When a neutral missing platinum atom in copper platinum antimonide CuPtSb (F-43m, cubic) (24-site supercell) is calculated with vdW-DF-C09, the average DOS within approximately ±0.4 eV of the Fermi level is 0.492 states/eV per atom.